compound & symmetry & system & theory & remark & result \\
\hline
6R-TaSe2 & - & substitutional Cd impurity at the Ta site (Cd_Ta) (site 1 of 2), 1 in 8 & rVV10 & doubtful: the cell isn't fully relaxed & electronic DOS in a window of about ±0.4 eV centered on the Fermi energy 0.536 states/eV per atom \\
Y3NiZn2Al3 & P-62m & neutral Y vacancy, 27-atom cell & BEEF-vdW & - & electronic DOS in a window of about ±0.4 eV centered on the Fermi energy 0.697 states/eV per atom \\
ordered Sn0.4Ge0.6 & I41 & neutral Sn-site vacancy (V_Sn), 30-atom cell & HSEsol & - & electronic DOS in a window of about ±0.4 eV centered on the Fermi energy 0.208 states/eV per atom \\
Zr2RhPt3Si4 & P-4m2 & neutral Si-site vacancy (V_Si) (site 3 of 3), 40-atom cell & PBEsol & - & electronic DOS in a window of about ±0.4 eV centered on the Fermi energy 0.343 states/eV per atom \\
CrMn3Te8 & R-3m & - & SOGGA & - & electronic DOS in a window of about ±0.4 eV centered on the Fermi energy 0.493 states/eV per atom; spin polarization near the Fermi level 24.68 %; maximum spin magnetic moment on a single atom 3.239 μ_B \\
ordered Hf0.2Ti0.8Zn & P4/mmm & - & r2SCAN+rVV10 & - & electronic DOS in a window of about ±0.4 eV centered on the Fermi energy 0.588 states/eV per atom \\
Sc2HfIr2 & P-3m1 & - & TPSS & - & electronic DOS in a window of about ±0.4 eV centered on the Fermi energy 0.613 states/eV per atom \\
GaAl5 & P-3m1 & - & r2SCAN & - & electronic DOS in a window of about ±0.4 eV centered on the Fermi energy 0.378 states/eV per atom \\
RhCo3 & Pm-3m & - & HSE06 & - & electronic DOS in a window of about ±0.4 eV centered on the Fermi energy 0.478 states/eV per atom; spin polarization near the Fermi level -60.55 %; maximum spin magnetic moment on a single atom 2.162 μ_B \\
ordered In0.375Al0.625P0.75Sb0.25 & Cm & - & WC & - & electronic DOS in a window of about ±0.4 eV centered on the Fermi energy 0.086 states/eV per atom \\
TiVWSi6 & P2 & neutral W-site vacancy (v_W), 36-atom cell & r2SCAN+SOC & - & electronic DOS in a window of about ±0.4 eV centered on the Fermi energy 0.333 states/eV per atom \\
MoN & P31c & - & r2SCAN+SOC & - & electronic DOS in a window of about ±0.4 eV centered on the Fermi energy 0.363 states/eV per atom \\